Computed values

| Formula | Space group | System | Functional | Remark | Result |
|---|---|---|---|---|---|
| surface reaction AlH$_3$I* → AlH$_2$I* + H* over η2-CuAl(001) (Al/Cu termination, b < c < a setting) | - | - | rev-vdW-DF2 | - | aluminum-hydrogen distance in the activated complex (bond being broken) 2.65 angstrom; rigid-slab imaginary frequency at the first-order saddle point, given as a positive number 316 cm-1; net Bader charge on the adsorbate in the activated complex -0.96 e; change in forward activation energy on including zero-point energy -0.07 eV |
| CN* → C* + N* on Si/Ti-terminated Ti$_5$Si$_3$(0001) | - | - | harmonic transition-state theory on r2SCAN+rVV10//rev-vdW-DF2 | the same calculation in rev-vdW-DF2 missed its lab check on barriers; run without spin, with rev-vdW-DF2's change with spin added; the program warned about an electronic state; an adsorbed atom has sunk below the surface | log10 of the reverse rate constant in s⁻¹ at 300 °C, per site at unit coverages -47.7 |
| clean (110) surface of molybdenum | - | one impact of a neutral 25 eV Kr atom, incident along the normal, on a line that passes 0.87 Å from Mo at the top and 0.84 Å from Mo 2.1 Å below the top, slab at 0 K | r2SCAN molecular dynamics | one trajectory, not a mean | max. Kr depth relative to the highest host atom (positive below, negative above) -0.99 angstrom; minimum over time of the distance from the projectile to the nearest Mo atom 1.76 angstrom; energy of the most energetic Mo recoil in the target 11.57 eV |
| additional gold atom in the amorphous W$_{50}$Si$_{20}$N$_{30}$ matrix | - | relaxed from the largest voids, mean over sites | r²SCAN | this method missed its lab check; a learned potential made the glass; single hops understate the barrier to diffusion | lowest barrier for a single hop 1.89 eV |
| alpha-quartz SiO2 | P3221 | Ge on Si's site next to a vacancy of O, net spin 1 μB at charge +1 and 0 μB at charge 0, in a metastable form at charge +1 | r²SCAN | one charge is never the lowest (negative U); this method missed its lab check | (1+/0) level relative to the valence band maximum 0.32 eV; (1+/0) level's depth below the conduction band minimum 6.29 eV |
| wurtzite AlN | - | zinc atom occupying an aluminum lattice site paired with a gallium atom occupying an aluminum lattice site (ZnAl–GaAl), charge 0, spin 1/2, about Cs symmetry, nucleus: Ga with 4 N at 1.94 to 1.95 Å, part of the defect, 4.9 Å from the atom with the most spin | HSE | - | e²qQ/h for ⁶⁹Ga 3.96 MHz; EFG asymmetry parameter η 0.19; integrated spin magnetization in the atom's Voronoi volume 0.003 electrons; p-orbital spin population in the atom's PAW sphere 0.003 electrons; d-orbital spin population in the atom's PAW sphere 0.002 electrons |
| YAG (Al$_5$Y$_3$O$_{12}$) | - | cadmium atom occupying an yttrium lattice site (CdY) | DD-RSH-CAM | this method missed its lab check on levels | FWHM at 300 K of the luminescence from electron capture by a centre of charge 0 0.80 eV |
| Si(100)-(2×1)-H phase with all dimers doubly occupied as H–Si–Si–H | - | band of the antisymmetric deformation of CH3 bonded to C (mixed with the scissor of CH2 bonded to C and N; 15 modes per cell) at the reacting site after the step Si-H* + Hf(NEt2)4 → Si-Hf(NEt2)3* + HNEt2, 1.2 nm² cell | GGA-PBEsol | not checked against measurements; the product may have lower forms | out-of-plane IR intensity per cell 24 km/mol |
| BN | F$\bar{4}$3m | boron interstitial (B$_{i}$), net spin 0 μB at charge +1 and 1 μB at charge 0, in a metastable form at charge 0 | HSE | such energies were too low in their lab check | vertical emission energy for radiative capture of an electron by the defect in charge state +1 0.82 eV; vertical optical transition energy for electron ionization at q = 0 2.12 eV; vertical emission energy for radiative capture of a hole by the defect in charge state 0 3.67 eV; optical ionization energy (vertical) for hole detrapping from charge +1 4.97 eV |
| amorphous In-Ga-Zn oxide (In:Ga:Zn = 2:1:3) | - | Zn atom (neighbours O at 1.89, 1.94, 1.97 and 2.05 Å; nearest metal Zn at 2.73 Å; 2.72 Å from the defect) at interstitial H (charge +1; as a hydroxyl; nearest metals Ga at 2.4 Å, In at 2.5 Å, Zn at 2.6 Å, Zn at 2.7 Å and In at 3.2 Å) | LAK ΔSCF on r2SCAN geometries | not checked against measurements; a learned potential made the glass; includes a lasting rearrangement of the glass; without the cell's charged background, about 0.2 eV higher per unit of positive charge | Zn 2p XPS binding energy shift vs. the mean over Zn atoms in the defect-free film 0.13 eV |
| isolated Ag atom dissolved in bond-switching-generated amorphous SiO$_2$ of standard density | - | charge +2, Fermi level at mid-gap, mean over cells' lowest sites | DD-PBE0 on r2SCAN geometries | not checked against measurements; the glass is a bond-switching model | insertion energy relative to an isolated Ag atom 3.37 eV |
| aqueous-phase scission of the silicon–nitrogen bond in Si(CH$_3$)(OH)$_2$-NHSiH$_3$ (a molecular model for SiCN) by the H$_2$PO$_4$⁻ ion | - | 3 further explicit waters, etchant at 1 mol/L, associative path | PBE0-D3(BJ)/SMD//B3LYP-D4 | this method missed its lab check | free energy of the pre-reaction complex with respect to the isolated reactants at 25 °C 4.9 kJ mol⁻¹; ΔG of TS1 for Si-O bond formation at 25 °C with respect to the separate reactants 64.6 kJ mol⁻¹; G(adduct intermediate) − G(separated reactants) at 25 °C 21.2 kJ mol⁻¹; Gibbs free energy of TS2 (Si–N bond cleavage) relative to the separated reactants at 25 °C 23.6 kJ mol⁻¹; Gibbs free energy of the product complex relative to the separated reactants at 25 °C -20.1 kJ mol⁻¹ |
| InAl$_3$As$_4$ (indium aluminum arsenide) | P$\bar{4}$3m | zirconium atom occupying an indium lattice site (ZrIn), an ordered alloy | DD-RSH-CAM | a lower state may be missing; a further charge may be stable; this method missed its lab check | highest thermodynamically stable charge state 1 e |
| beta-Ga$_2$O$_3$ | C2/m | lithium atom occupying a gallium lattice site paired with an indium atom occupying a gallium lattice site (LiGa–InGa), charge -1, spin 1/2, on the Ga site with 4 O at a mean 1.84 Å and the Ga site with 6 O at a mean 2.00 Å, about C1 symmetry, nucleus: In with 6 O at 2.06 to 2.21 Å, part of the defect, 2.17 Å from the atom with the most spin | HSE | the isotropic part lacks core polarization | smallest-magnitude principal value of the ¹¹⁵In hyperfine tensor -96.9 MHz; ¹¹⁵In A-tensor principal component (middle in magnitude) -98.5 MHz; principal ¹¹⁵In hyperfine coupling constant of largest magnitude -107 MHz |
| p(2×2) asymmetric-dimer reconstruction of clean Ge(100) | - | surface Ge atom (bonded to 3 Ge, and to O of the adsorbate; 0.4 Å below the adsorbate-free surface's top heavy atom) beside the adsorbed product of the step MeOH → OMe* + H* (MeOH dissociates at a bond to H), coverage 0.78 per nm² | PBEsol ΔSCF on r2SCAN+rVV10 geometries | a 3p hole stands in for the 3d one; the product may have lower forms | Ge 3d5/2 core-level binding energy (CLBE, from the surface's pre-adsorption vacuum level, aligned to one measured peak) 34.30 eV; ΔBE(Ge 3d5/2) vs. the substrate peak 0.47 eV |
| the aqueous cleavage of the Ge-H bond of GeH3-H by water (helped by NH3) | - | 3 further explicit waters, etchant at 1 mol/L, direct path with no adduct | r2SCAN-D4/SMD//B3LYP-D4 | this method missed its lab check | free energy of the pre-reaction complex with respect to the isolated reactants at 25 °C 27.6 kJ mol⁻¹; Gibbs energy of the activated complex minus that of the isolated reactants at 25 °C (Ge–O formation and Ge–H rupture with transfer of hydrogen) 127.7 kJ mol⁻¹; Gibbs free energy of the product complex relative to the separated reactants at 25 °C 18.5 kJ mol⁻¹ |
| aqueous-phase Si–Br cleavage through H$_3$PO$_4$ attack on a Si(SiH$_3$)$_3$–Br cluster representing silicon after halogen etching | - | 3 further explicit waters, etchant at 1 mol/L, associative path | ωB97M-V/SMD//B3LYP-D4 | this method missed its lab check | G(adduct intermediate) − G(separated reactants) at 25 °C 6.3 kJ mol⁻¹; Gibbs free energy of TS2 (Si–Br bond cleavage with H transfer) relative to the separated reactants at 25 °C 14.8 kJ mol⁻¹ |
| amorphous InGaZnO$_4$ surface with 6.9 OH groups per nm² | - | band of the Ga-C stretch of CH3 bonded to Ga (one mode per cell) at the reacting site after the step O-GaMe2* + H2O → O-GaMe(OH)* + CH4 (earlier: GaMe3 binds at O-H and loses Me as CH4), 1.2 nm² cell | GGA-PBEsol | not checked against measurements; one small patch, and a learned potential made the glass; the product may have lower forms | out-of-plane IR intensity per cell 15 km/mol |
| a single Co adatom on Ta(110) with Pb in a quarter of its top layer | - | - | RPBE | not checked against measurements; the adatom is metastable, as it's lower once it enters or rearranges the surface; functionals disagree on its spin; the added element's arrangement is assumed | minimum activation energy for surface diffusion by hopping 1.368 eV |
| vacuum-separated Hf$_{0.5}$Zr$_{0.5}$O$_2$ (001) slab containing 6 cation layers and constructed from the monoclinic structure (space group P21/c) | - | Hf and Zr in alternate planes, 2×1 cell, bare, doped with 2 Dy for Hf and 1 O vacancy per 53 Å² cell, dopants in the second cation layer at the face with the lower vacuum level before doping | LDA on r2SCAN+rVV10 geometries | the same calculation in r2SCAN+rVV10 missed its lab check | E$_{seg}$(Dy) vs. slab center, negative means segregation is favored -0.152 eV per Dy |
| reaction of Sn(CH$_3$)F$_3$ with HF to form SnF$_4$ and CH$_4$ in the gas phase | - | - | transition-state theory with Eckart tunneling on PBE0-D3(BJ)//ωB97X-D3(BJ) | the same calculation in ωB97M-V missed its lab check on rates | log₁₀ of the rate coefficient in cm³ molecule⁻¹ s⁻¹ at 100 °C in the high-pressure limit -29.4; log₁₀ of the rate coefficient in cm³ molecule⁻¹ s⁻¹ at 200 °C in the high-pressure limit -26.1; log₁₀ of the rate coefficient in cm³ molecule⁻¹ s⁻¹ at 300 °C in the high-pressure limit -23.8; log₁₀ of the rate coefficient in cm³ molecule⁻¹ s⁻¹ at 400 °C in the high-pressure limit -22.2 |
| o-HfO$_2$ | Pca2$_1$ | silicon atom occupying a hafnium lattice site paired with an aluminum atom occupying a hafnium lattice site (SiHf–AlHf), in its lowest form at each charge | r²SCAN | not checked against measurements | charge-state -1 relaxation volume, Fermi level pinned to the valence band edge 1.3 Å³; relaxation volume at charge -1, Fermi level at the bottom of the conduction band -0.5 Å³; biaxial strain coefficient of the formation energy ((001) plane, tensile strain positive) in charge state -1, Fermi energy at the valence-band maximum -102 meV/%; first derivative of the defect formation energy with respect to tensile strain, [100] uniaxial stress, q = -1, Fermi level pinned at the top of the valence band -91 meV/% |
| Si$_{0.5}$Ge$_{0.5}$(100), with OH on each dimer's Si and H on its Ge, on alternate sides of the row | - | band of the symmetric N-C stretch of CH3 bonded to N (3 modes per cell) at the reacting site after the step O-H* + Hf(NMe2)4 → O-Hf(NMe2)3* + HNMe2, 1.2 nm² cell | r2SCAN+rVV10 | one random arrangement of the alloy; the product may have lower forms | mean bond distance of the stretching bonds 1.449 angstrom; Cartesian force constant of the bonded pair projected onto the bond axis 20.4 eV/Å²; proportion of the band due to the named motion 69 % |
| Si-Si bond oxidation of SiH$_3$-SiH$_3$ (silicon cluster model) by H$_2$O$_2$ in aqueous solution | - | 6 further explicit waters, etchant at 1 mol/L, multistep oxidation | ωB97M-V/SMD//B3LYP-D4 | this method missed its lab check; the change with temperature is unreliable | activation free energy at 80 °C (largest rise from the reactants or any earlier minimum) 138.7 kJ mol⁻¹; log10 of the per-bond transition state theory rate in s⁻¹ at 80 °C in 1 M etchant -7.6 |